DFT results

Task: estimate the HSE result for O6 Pb1 Ru1 Te1 (space group P312) ((0001) in-plane biaxial strain of +1%) (remark: without LO-TO splitting).
Answer: ω_max(Γ) 674 cm⁻¹

Task: estimate the r²SCAN result for ordered TaGe0.75Sn0.25 (space group R3m).
Answer: calculated electronic band gap 0.0 eV

Q: What does GGA-PBEsol give for Ti2RuZn (space group P4/mmm) (-2% uniaxial strain along [001])?
A: The average volume per atom is 14 A^3/atom.

Task: estimate the GGA-PBEsol result for δ′-niobium nitride (+1.6% uniaxial strain parallel to [0001]).
Answer: softest optical mode frequency at q = 0 (negative if unstable) 178.6 cm⁻¹, phonon-limited in-plane resistivity ρab at 300 K 17.93 μΩ·cm, phonon-limited resistivity along the c axis at 300 K 14.31 μΩ·cm, electron-phonon coupling strength λ 0.180 and electron mean free path (EMFP) at 300 K 15.19 nm
Measurements on unstrained NbN (cubic, Fm-3m) find a resistivity of 58 μΩ cm. Measurements on unstrained NbN (phase not stated) find a resistivity of 78 μΩ cm and an electron–phonon coupling constant of 0.95 (femtosecond pump-probe reflectivity).